First-principles data

We ran LDA on a freestanding sheet of Bi1 Sb1 Se2 Te1 (+2% biaxial strain in its plane) and found that its E(ε) − E(0) is 6.309 meV atom⁻¹ and its average in-plane stress (tensile positive) is 1.653 N/m. We ran SevenNet-l3i5+D3(BJ) (machine-learned potential) on the indium gallium aluminum antimonide In3GaAl2Sb6 (Cm, #8) (-2.4% uniaxial strain along [100]) and found that its E(ε) − E(0) is 2.585 meV atom⁻¹ and its uniaxial stress σ (positive in tension) is -1.077 GPa. When the lithium gold antimonide LiAuSb (F-43m, #216) (+3% uniaxial strain along [110]) is calculated with PET-MAD-S 1.6 (machine-learned potential), the E(ε) − E(0) is 1.414 meV atom⁻¹ and the uniaxial stress σ (positive in tension) is 0.751 GPa. We ran GGA-PBE on the potassium tantalum niobium oxide K2TaNbO6 (R3m, #160) (+4.5% biaxial strain in the (0001) plane) and found that its E(ε) − E(0) is 38.59 meV atom⁻¹ and its mean in-plane stress σ∥ (positive = tensile) is 9.580 GPa. When the hafnium zirconium tin selenide HfZrSnSe6 (P3m1, #156) (+2% biaxial strain in the (0001) plane) is calculated with PBE+D3(BJ), the E(ε) − E(0) is 7.800 meV atom⁻¹ and the mean in-plane stress σ∥ (positive = tensile) is 2.467 GPa. We ran GGA-PBE on the magnesium cadmium zinc oxide MgCdZnO3 (P3m1, #156) (+4.5% uniaxial strain along [0001], other dimensions held) and found that its E(ε) − E(0) is 16.92 meV atom⁻¹ and its uniaxial stress σ (positive in tension) is 8.826 GPa. We ran GGA-PBEsol on a freestanding sheet of Se1 Te1 W1 (+2.4% biaxial strain in its plane) and found that its E(ε) − E(0) is 14.37 meV atom⁻¹ and its average in-plane stress (tensile positive) is 2.871 N/m. We ran MACE-MPA-0 (machine-learned potential) on the lanthanum lead tantalum oxide LaPb2TaO6 (C2/m, #12) (-2.4% biaxial strain in the (001) plane) and found that its E(ε) − E(0) is 8.618 meV atom⁻¹ and its mean in-plane stress σ∥ (positive = tensile) is -3.756 GPa. When Hg5 S7 Se1 Zn3 (P3m1, #156) (-1.5% biaxial strain in the (11-20) plane) is calculated with GGA-PBE, the E(ε) − E(0) is 2.931 meV atom⁻¹ and the mean in-plane stress σ∥ (positive = tensile) is -1.220 GPa. When Ga3AlP2As2 (Cm) (+1.5% uniaxial strain along [001], other dimensions held) is calculated with GGA-PBE, the E(ε) − E(0) is 2.094 meV atom⁻¹ and the uniaxial stress σ (positive in tension) is 1.991 GPa. When the indium aluminum phosphide In2Al3P5 (Imm2, #44) (-2% biaxial strain in the (100) plane) is calculated with PET-OMAD-S+D3(BJ) (machine-learned potential), the E(ε) − E(0) is 8.243 meV atom⁻¹ and the mean in-plane stress σ∥ (positive = tensile) is -3.061 GPa. We ran CHGNet 0.3.0+D3(BJ) (machine-learned potential) on ZnCd3Se4 (I-42m) (-2.4% uniaxial strain along [110], other dimensions held) and found that its E(ε) − E(0) is 1.971 meV atom⁻¹ and its uniaxial stress σ (positive in tension) is -1.052 GPa. We ran PBE+D3(BJ) on Ga2 Se1 Te1 (R3m, #160) (-1.5% biaxial strain in the (0001) plane, other dimensions held) and found that its E(ε) − E(0) is 4.397 meV atom⁻¹ and its mean in-plane stress σ∥ (positive = tensile) is -1.640 GPa. We ran PET-OMat-S (machine-learned potential) on a freestanding sheet of S5 Ta3 Te1 (+4% biaxial strain in its plane) and found that its E(ε) − E(0) is 30.87 meV atom⁻¹ and its average in-plane stress (tensile positive) is 3.349 N/m. We ran GFN1-xTB (tight binding) on Bi4 Se3 Te1 (R-3m, #166) (+2% biaxial strain in the (0001) plane) (remark: doubtful: it relaxed to a cell whose proportions differ from the given one's by over 8%) and found that its E(ε) − E(0) is 7.665 meV atom⁻¹ and its mean in-plane stress σ∥ (positive = tensile) is 2.599 GPa. When Al3 As3 In1 N1 (Cm, #8) (+1% biaxial strain in the (001) plane) is calculated with CHGNet 0.3.0 (machine-learned potential), the E(ε) − E(0) is 0.438 meV atom⁻¹ and the mean in-plane stress σ∥ (positive = tensile) is 0.333 GPa. When Au5Sn (R32) (-3% uniaxial strain along [1-100]) is calculated with PET-OMat-S (machine-learned potential), the E(ε) − E(0) is 1.806 meV atom⁻¹ and the uniaxial stress σ (positive in tension) is -1.195 GPa. When Sb4 Se1 Te5 (P1, #1) (-1% biaxial strain in the (010) plane) is calculated with LDA, the E(ε) − E(0) is 1.258 meV atom⁻¹ and the mean in-plane stress σ∥ (positive = tensile) is -0.673 GPa. We ran GGA-PBEsol on double perovskite Ba2MgWO6 (Fm-3m) (-1.6% biaxial strain in the (001) plane) and found that its E(ε) − E(0) is 5.742 meV atom⁻¹ and its mean in-plane stress σ∥ (positive = tensile) is -4.254 GPa. We ran GGA-PBEsol on Ge1 Ru4 Si3 (R3, #146) (+4.5% uniaxial strain along [0001], other dimensions held) and found that its E(ε) − E(0) is 29.81 meV atom⁻¹ and its uniaxial stress σ (positive in tension) is 15.40 GPa. We ran PET-MAD-S 1.6 (machine-learned potential) on ZrTiO4 (Cmmm) (+1.6% biaxial strain in the (100) plane, other dimensions held) and found that its E(ε) − E(0) is 10.16 meV atom⁻¹ and its mean in-plane stress σ∥ (positive = tensile) is 8.486 GPa. We ran PET-OMat-S (machine-learned potential) on cubic cadmium sulphide (F-43m, #216) (-1% uniaxial strain along [001]) and found that its E(ε) − E(0) is 0.205 meV atom⁻¹ and its uniaxial stress σ (positive in tension) is -0.266 GPa. When the barium zirconium lead oxide Ba2ZrPbO6 (P4/mmm, #123) (+1% biaxial strain in the (110) plane) is calculated with vdW-DF-C09, the E(ε) − E(0) is 2.872 meV atom⁻¹ and the mean in-plane stress σ∥ (positive = tensile) is 2.905 GPa. When rock-salt TiN (Fm-3m) (-3.6% uniaxial strain along [111]) is calculated with MEAM (force field), the E(ε) − E(0) is 14.16 meV atom⁻¹ and the uniaxial stress σ (positive in tension) is -12.46 GPa.